| Formula | Space group | Method | Remark | Result |
|---|---|---|---|---|
| tetragonal K2TaNbS6 | P4/mmm, #123 | LDA | - | volume 21.8 Å³/atom |
| triclinic Sn3SeO6 | P-1, #2 | LDA | doubtful | hole eff. mass (directional harmonic avg.) 2.378 m_e |
| monoclinic LuMo3Fe5Ni4 | Cm, #8 | GGA-PBE | - | lattice parameter a 9.698 Å; lattice constant b 8.456 Å; cell length c 4.783 Å; lattice angle β of the conventional cell 119.3 ° |
| trigonal Ge2As2Te5 | P-3m1, #164 | HSE06@PBE | doubtful: the k-points may have missed a band edge, or a crossing of bands | calculated bandgap energy 0.54 eV |